When wurtzite Al0.67Sc0.33N with Ca on 2.08% of the cation sites and Si on 2.08% of the cation sites (stress-free, one quasi-random Al30Sc16SiCaN48 cell, lowest unconstrained path found for polarization reversal in 48 formula units) is calculated with DFT-PBEsol (remark: not checked against measurements), the switching barrier is 57.6 meV per formula unit.

When calcium- and tin-codoped wurtzite AlN, with 8.33% and 8.33% of cation sites occupied, respectively (zero stress, single Al40Ca4Sn4N48 SQS, lowest-energy unconstrained switching path found, 48 f.u. reversed) is calculated with DFT (r2SCAN) (remark: not checked against measurements), the switching barrier is 74.9 meV per formula unit.

We ran DFT-PBEsol on wurtzite Al0.67Sc0.33N co-doped with 4.17% C and 4.17% O on the anion sublattice (stress-free, single Al32Sc16C2N44O2 special quasirandom structure, collective polarization reversal through the hexagonal-BN-like intermediate) (remark: not checked against measurements) and found that its switching barrier is 56.9 meV per formula unit, its energy of the reversed state relative to the start, with the dopants left in place is 20.3 meV per formula unit and its spontaneous polarization (half the charge switched along c) is 100.8 μC/cm².

We ran DFT-PBEsol on Be-doped wurtzite ZnO with Be on 25% of cation sites ((0001)-oriented film at -2% biaxial strain, single Zn36Be12O48 special quasirandom structure, lowest unconstrained polarization-switching path found for 48 formula units) (remark: not checked against measurements) and found that its switching barrier is 48.2 meV per formula unit.

We ran r2SCAN+rVV10 on polar o-ZrO2 with 6.25% of the cations replaced by Sn ((111)-oriented film at 0% biaxial strain, single Zr30Sn2O64 special quasirandom structure, lowest unconstrained polarization-switching path found for 32 formula units) (remark: not checked against measurements) and found that its switching barrier is 35.6 meV per formula unit.

We ran r2SCAN+rVV10 on Y-doped wurtzite AlN with Y on 33.3% of cation sites ((0001)-oriented film at -2% biaxial strain, single Al32Y16N48 special quasirandom structure, lowest unconstrained polarization-switching path found for 48 formula units) (remark: not checked against measurements) and found that its switching barrier is 26.2 meV per formula unit.

We ran r2SCAN+rVV10 on wurtzite-phase AlN in which 25% of the cations are replaced by magnesium and 25% by hafnium, with the substituents filling neighboring basal cation layers one by one (lowest unconstrained ferroelectric switching pathway identified for 48 f.u., Al24Mg12Hf12N48 supercell, zero external stress) (remark: not checked against measurements; its saddle is one of uniform reversal) and found that its switching barrier is 47.9 meV per formula unit.

We ran DFT-PBEsol on wurtzite Zn0.67Mg0.33O:Hf with 4.17% cation-site substitution and 4.17% of cation sites vacant for charge compensation (stress-free, single Zn28Mg16Hf2O48 special quasirandom structure, collective polarization reversal through the hexagonal-BN-like intermediate) (remark: not checked against measurements) and found that its switching barrier is 23.2 meV per formula unit, its energy of the reversed state relative to the start, with the dopants left in place is -2.0 meV per formula unit and its spontaneous polarization (half the charge switched along c) is 66.2 μC/cm².

When ZrO2 in the polar orthorhombic Pca2_1 structure with N substituted on 1.56% and H on 1.56% of the anion sites (unclamped Zr32O62NH supercell, homogeneous polarization inversion that interconverts the polar and nonpolar layers) is calculated with r2SCAN+rVV10 (remark: not checked against measurements), the switching barrier is 48.5 meV per formula unit, the energy of the reversed state relative to the start, with the dopants left in place is 17.6 meV per formula unit and the spontaneous polarization (half the charge switched along c) is 53.2 μC/cm².

When the polar Pca2₁ phase of ZrO2 with 12.5 cat.% Sc and 6.25 cat.% W (σ = 0, Zr26Sc4W2O64 SQS (one configuration), homogeneous P reversal through Pbcm, O anions traversing the metal planes) is calculated with HSE06 on r2SCAN+rVV10 geometries (remark: not checked against measurements), the switching barrier is 177.9 meV per formula unit.

We ran DFT (r2SCAN) on Sc- and Cl-doped o-Hf0.5Zr0.5O2 (Pca2₁), Sc on 6.25% of cation sites and Cl on 3.12% of anion sites (stress-free, one SQS (Hf15Zr15Sc2O62Cl2), homogeneous switching, polar layers become spacers and spacers become polar) (remark: not checked against measurements) and found that its switching barrier is 57.9 meV per formula unit, its energy of the reversed state relative to the start, with the dopants left in place is 56.1 meV per formula unit and its spontaneous polarization (half the charge switched along c) is 41.5 μC/cm².

When strontium- and tin-codoped wurtzite AlN, with 12.5% and 12.5% of cation sites occupied, respectively (zero stress, single Al36Sr6Sn6N48 SQS, lowest-energy unconstrained switching path found, 48 f.u. reversed) is calculated with r2SCAN+rVV10 (remark: not checked against measurements), the switching barrier is 68.5 meV per formula unit.

We ran DFT (LDA) on polar o-HfO2 with 6.25% of the cations replaced by Sn (Hf30Sn2O64 SQS (one configuration), (111) film strained biaxially by +2%, collective polarization reversal, anions crossing the cation planes, Pbcm-mediated) (remark: not checked against measurements) and found that its switching barrier is 185.5 meV per formula unit, its energy of the reversed state relative to the start, with the dopants left in place is 4.0 meV per formula unit and its spontaneous polarization (half the charge switched along c) is 72.1 μC/cm².

When zinc- and zirconium-codoped wurtzite GaN, with 16.7% and 16.7% of cation sites occupied, respectively ((0001)-oriented film at -2% epitaxial strain, biaxial, one Ga32Zn8Zr8N48 special quasirandom structure, uniform switching through the hexagonal layered (h-BN-type) phase) is calculated with DFT-PBEsol (remark: not checked against measurements), the switching barrier is 433.9 meV per formula unit, the energy of the reversed state relative to the start, with the dopants left in place is -3.9 meV per formula unit and the spontaneous polarization (half the charge switched along c) is 131.3 μC/cm².

We ran HSE06 on r2SCAN+rVV10 geometries on wurtzite GaN with Zn on 8.33% of the cation sites and Hf on 8.33% of the cation sites ((0001) film at 0% biaxial strain, one quasi-random Ga40Zn4Hf4N48 cell, lowest unconstrained path found for polarization reversal in 48 formula units) (remark: not checked against measurements) and found that its switching barrier is 95.6 meV per formula unit.

When polar orthorhombic (Pca21) ZrO2 with C on 1.56% of the anion sites and compensating vacancies on 1.56% of the O sites (lowest unconstrained ferroelectric switching pathway identified for 32 f.u., Zr32CO62 supercell, zero external stress) is calculated with DFT (r2SCAN) (remark: not checked against measurements; its saddle is one of uniform reversal), the switching barrier is 16.5 meV per formula unit.

We ran DFT-PBEsol on the polar Pca2₁ phase of HfO2 with 3.12 cat.% Si and 3.12 cat.% Ti (stress-free, one SQS (Hf30SiTiO64), homogeneous switching, polar layers become spacers and spacers become polar) (remark: not checked against measurements) and found that its switching barrier is 51.3 meV per formula unit, its energy of the reversed state relative to the start, with the dopants left in place is -0.4 meV per formula unit and its spontaneous polarization (half the charge switched along c) is 48.6 μC/cm².

We ran DFT (r2SCAN) on polar orthorhombic (Pca21) HfO2 with La on 6.25% of the cation sites and compensating vacancies on 1.56% of the O sites ((001)-oriented film at -3% biaxial strain, single Hf30La2O63 special quasirandom structure, lowest unconstrained polarization-switching path found for 32 formula units) (remark: not checked against measurements; the path passes a structure below both polar states) and found that its switching barrier is 28.0 meV per formula unit.

We ran r2SCAN+rVV10 on polar orthorhombic (Pca21) Hf0.5Zr0.5O2 with Sr on 6.25% of the cation sites and compensating vacancies on 3.12% of the O sites ((001)-oriented film at 0% biaxial strain, single Hf15Zr15Sr2O62 special quasirandom structure, lowest unconstrained polarization-switching path found for 32 formula units) (remark: not checked against measurements) and found that its switching barrier is 24.8 meV per formula unit.

We ran DFT-PBEsol on polar orthorhombic (Pca21) Hf0.25Zr0.75O2 with Sr on 6.25% of the cation sites and compensating vacancies on 3.12% of the O sites (stress-free, one quasi-random Zr23Hf7Sr2O62 cell, lowest unconstrained path found for polarization reversal in 32 formula units) (remark: not checked against measurements) and found that its switching barrier is 25.0 meV per formula unit.

We ran HSE06 on r2SCAN+rVV10 geometries on the polar Pca2₁ phase of ZrO2 with 3.12 cat.% Mg and 6.25 cat.% Nb (stress-free, one SQS (Zr29Nb2MgO64), homogeneous switching, polar layers become spacers and spacers become polar) (remark: not checked against measurements; the band's highest image may be no saddle; may be too low, as this method's own top may lie elsewhere; another path to the same state is lower) and found that its switching barrier is 26.8 meV per formula unit.

When wurtzite AlN with 2.08% of the anions replaced by As (no applied stress, Al48N47As supercell, polarization reversed uniformly by way of the layered hexagonal phase) is calculated with DFT (LDA) (remark: not checked against measurements), the switching barrier is 215.9 meV per formula unit, the energy of the reversed state relative to the start, with the dopants left in place is 0.0 meV per formula unit and the spontaneous polarization (half the charge switched along c) is 134.1 μC/cm².

When polar orthorhombic (Pca21) Hf0.75Zr0.25O2 with Ca on 3.12% of the cation sites and compensating vacancies on 1.56% of the O sites (σ = 0, Hf23Zr8CaO63 SQS (one configuration), homogeneous P reversal through Pbcm, O anions traversing the metal planes) is calculated with DFT (r2SCAN) (remark: not checked against measurements), the switching barrier is 167.7 meV per formula unit, the energy of the reversed state relative to the start, with the dopants left in place is -1.7 meV per formula unit and the spontaneous polarization (half the charge switched along c) is 67.2 μC/cm².

We ran DFT (r2SCAN) on polar orthorhombic (Pca21) Hf0.75Zr0.25O2 with Mg on 6.25% of the cation sites and compensating vacancies on 3.12% of the O sites (fully relaxed, one Hf23Zr7Mg2O62 SQS, uniform switching through the tetragonal P4_2/nmc structure) (remark: not checked against measurements) and found that its switching barrier is 41.8 meV per formula unit, its energy of the reversed state relative to the start, with the dopants left in place is 3.3 meV per formula unit and its spontaneous polarization (half the charge switched along c) is 45.3 μC/cm².

When the polar Pca2₁ phase of HfO2 with 6.25 cat.% Mg and 12.5 cat.% Ta (stress-free, one SQS (Hf26Ta4Mg2O64), homogeneous switching, polar layers become spacers and spacers become polar) is calculated with HSE06 on r2SCAN+rVV10 geometries (remark: not checked against measurements; may be too low, as this method's own top may lie elsewhere), the switching barrier is 22.5 meV per formula unit.

When polar orthorhombic (Pca21) ZrO2 with Sr on 6.25% of the cation sites and compensating vacancies on 3.12% of the O sites ((001)-oriented film at +2% biaxial strain, single Zr30Sr2O62 special quasirandom structure, lowest unconstrained polarization-switching path found for 32 formula units) is calculated with r2SCAN+rVV10 (remark: not checked against measurements), the switching barrier is 31.7 meV per formula unit.

When magnesium- and hafnium-codoped wurtzite AlN, with 16.7% and 16.7% of cation sites occupied, respectively ((0001)-oriented film at -2% epitaxial strain, biaxial, one Al32Mg8Hf8N48 special quasirandom structure, uniform switching through the hexagonal layered (h-BN-type) phase) is calculated with r2SCAN+rVV10 (remark: not checked against measurements), the switching barrier is 401.1 meV per formula unit, the energy of the reversed state relative to the start, with the dopants left in place is -6.0 meV per formula unit and the spontaneous polarization (half the charge switched along c) is 128.4 μC/cm².

When polar orthorhombic (Pca21) ZrO2 with Ba on 6.25% of the cation sites and compensating vacancies on 3.12% of the O sites ((111)-oriented film at +2% biaxial strain, single Zr30Ba2O62 special quasirandom structure, lowest unconstrained polarization-switching path found for 32 formula units) is calculated with r2SCAN+rVV10 (remark: not checked against measurements; the polar phase is strongly distorted), the switching barrier is 44.4 meV per formula unit.

We ran HSE06 on r2SCAN+rVV10 geometries on wurtzite AlN with In on 4.17% of the cation sites and Y on 4.17% of the cation sites (stress-free, one quasi-random Al44In2Y2N48 cell, uniform polarization reversal through the layered hexagonal structure) (remark: not checked against measurements) and found that its switching barrier is 237.6 meV per formula unit.

We ran DFT (r2SCAN) on polar orthorhombic (Pca21) ZrO2 with Lu on 6.25% of the cation sites and compensating vacancies on 1.56% of the O sites ((001)-oriented film at -2% biaxial strain, single Zr30Lu2O63 special quasirandom structure, lowest unconstrained polarization-switching path found for 32 formula units) (remark: not checked against measurements) and found that its switching barrier is 26.2 meV per formula unit.

We ran DFT (r2SCAN) on wurtzite GaN with Be on 25% of the cation sites and Sn on 25% of the cation sites (stress-free, one quasi-random Ga24Be12Sn12N48 cell, lowest unconstrained path found for polarization reversal in 48 formula units) (remark: not checked against measurements) and found that its switching barrier is 84.9 meV per formula unit.

When beryllium- and germanium-codoped wurtzite GaN, with 4.17% and 4.17% of cation sites occupied, respectively (zero stress, single Ga44Be2Ge2N48 SQS, lowest-energy unconstrained switching path found, 48 f.u. reversed) is calculated with DFT (LDA) (remark: not checked against measurements), the switching barrier is 118.3 meV per formula unit.